Simulation summary

[r2SCAN] amorphous In-Zn oxide (In:Zn = 2:1), O atom (bonded to 3 In and 1 Zn; 3.38 Å from the defect) at interstitial H (charge -1; as a hydroxyl; nearest metals Zn at 2.5 Å, Zn at 2.6 Å, Zn at 2.6 Å, In at 2.7 Å and In at 2.8 Å) (remark: not checked against measurements; a learned potential made the glass; it may ionize in a larger cell; metals trap two of the electrons, and in HSE06 such forms are almost never as stable as charge +1; without the cell's charged background, about 0.2 eV higher per unit of positive charge; with the core hole its sign may differ): initial-state O 1s binding-energy shift (relative to its element's mean in the defect-free film) = 0.71 eV, initial-state O 1s binding-energy shift (relative to the same atom without the defect) = 0.21 eV
[RPBE on rescaled rev-vdW-DF2 geometries] interstitial O atom beneath the Ru(10-11) surface, weakest-bound O at 15.1 atoms/nm² (10/cell), most stable subsurface site at depth ≤ 2.15 Å, others still adsorbed (remark: the same calculation in rev-vdW-DF2 missed its lab check on pure metals): energy relative to O on the surface = 1.21 eV